## tetragonal AlP [P4<sub>2</sub>/mnm], ε<sub>biax</sub> = +1.5% in the (100) plane
r2SCAN+D3(BJ)-ATM results
calculated smallest direct gap: 1.922 eV
measured: unstrained AlP (F-43m): smallest direct gap = 3.62 eV

## orthorhombic ordered In<sub>0.2</sub>Ga<sub>0.8</sub>P [Imm2]
r2SCAN+D3(BJ)-ATM results
hole mass (harmonic mean over directions): 0.261 m_e

## Li5CuO4 [C2/m], -0.5% biaxial strain in the (100) plane
MACE-MPA-0 (machine-learned potential) results
remark: without LO-TO splitting
highest zone-center phonon frequency: 586 cm-1

## tetragonal CaCu<sub>2</sub>GeSi [I4mm]
PBEsol results
resistivity times mean free path, ρλ (in the basal plane): 14.05 10⁻¹⁶ Ω m²
resistivity times mean free path, ρλ (along c): 9.477 10⁻¹⁶ Ω m²
Poisson's ratio (Hill average): 0.272
longitudinal speed of sound in a polycrystal: 5.485 km/s
transverse speed of sound in a polycrystal: 3.072 km/s
elastic Debye temperature: 401.4 K

## tetragonal CaAu<sub>2</sub>Si<sub>2</sub> [I4/mmm]
PET-MAD-S 1.6 (machine-learned potential) results
remark: without LO-TO splitting
highest zone-center phonon frequency: 455 cm-1

## monoclinic SeOF<sub>2</sub> [P2<sub>1</sub>/m], P = 2 GPa
HSE06+D3 results
calculated band gap: 5.5 eV

## orthorhombic ScPtNiZn [F222]
HSE06 results
volume: 15 Å³/atom

## cubic CaBr<sub>2</sub> [Fm-3m]
PBEsol results
remark: without LO-TO splitting
highest zone-center phonon frequency: 128 cm-1